Computed values

HSE06 on r2SCAN geometries predicts that Be_Si at a 30° Si-core Shockley partial on the (0001) basal plane of silicon carbide (P63mc, hexagonal) (4H polytype, Burgers vector 1/3⟨1-100⟩, line along ⟨11-20⟩, glide plane (0001), core structure: glide set, with its core atoms paired along the line, one defect per 12.3 Å of line) (remark: the same calculation in r2SCAN missed its lab check in Si) has a binding energy to the dislocation (positive = attractive) at a Fermi level 0.72 eV above the VBM of 3.47 eV and a binding energy to the dislocation (positive = attractive) at a Fermi level 2.96 eV above the VBM of 0.31 eV. HSE06 on r2SCAN geometries predicts that S_P at the perfect screw dislocation in indium phosphide (F-43m, cubic) (Burgers vector 1/2⟨110⟩, line along ⟨110⟩, core structure: glide set, reconstructed with a double period, one defect per 16.7 Å of line) (remark: the same calculation in r2SCAN missed its lab check in Si; the core shifts or is rebuilt, so it depends on the defects' spacing) has a binding energy to the dislocation in charge state +1 (positive = attractive) of 0.42 eV. dielectric-dependent r2SCAN hybrid on r2SCAN geometries gives S on As's site at the As core of the Frank partial of vacancy type in GaAs (F-43m) (Burgers vector 1/3⟨111⟩, line along ⟨110⟩, fault plane (111), lowest core structure found, one defect per 16.0 Å of line) (remark: the same calculation in r2SCAN missed its lab check in Si; the clean core has a lower form, which was corrected for; includes the potential of a charged line, which depends on the cell) a binding energy to the dislocation in charge state +1 (positive = attractive) of 0.87 eV. r²SCAN predicts that Se on Si's site at the perfect 60° dislocation in Si (Fd-3m) (Burgers vector 1/2⟨110⟩, line along ⟨110⟩, glide plane (111), core structure: glide set, with a 5/7 ring and its core atoms paired along the line, one defect per 15.4 Å of line) (remark: this method missed its lab check) has a binding energy to the dislocation in charge state 0 (positive = attractive) of 1.51 eV. HSE06 on r2SCAN geometries predicts that interstitial Ni at the threading edge (a-type) dislocation in GaN (P63mc) (Burgers vector 1/3⟨11-20⟩, line along [0001], glide plane (1-100), core structure: 5/7 ring, one defect per 10.4 Å of line) (remark: the same calculation in r2SCAN missed its lab check in Si) has a binding energy to the dislocation (positive = attractive) at a Fermi level 1.6 eV above the VBM of 3.82 eV and a binding energy to the dislocation (positive = attractive) at a Fermi level 2.8 eV above the VBM of 4.89 eV. r²SCAN gives In substituting for B at the B core of a 30° Shockley partial in boron arsenide (F-43m, cubic) (Burgers vector 1/6⟨112⟩, line along ⟨110⟩, glide plane (111), core structure: glide set, with its core atoms paired along the line, one defect per 13.5 Å of line) (remark: this method missed its lab check in Si; the clean dislocation would itself be charged) a binding energy to the dislocation in charge state 0 (positive = attractive) of 1.13 eV. HSE06 on r2SCAN geometries gives interstitial Zn at the P core of the Lomer edge dislocation in GaP (F-43m) (Burgers vector 1/2⟨110⟩, line along ⟨110⟩, glide plane (001), core structure: 5/7 ring, one defect per 15.4 Å of line) (remark: the same calculation in r2SCAN missed its lab check in Si; may be much too strong, as the cell's other dislocations add to the shear; the crystal between the cell's cores is strongly sheared) a binding energy to the dislocation (positive = attractive) for a mid-gap Fermi level, charge state 0 at the core and +2 in the bulk of 1.50 eV, a binding energy to the dislocation in charge state +2 (positive = attractive) of 0.11 eV and a binding energy to the dislocation in charge state 0 (positive = attractive) of 1.79 eV.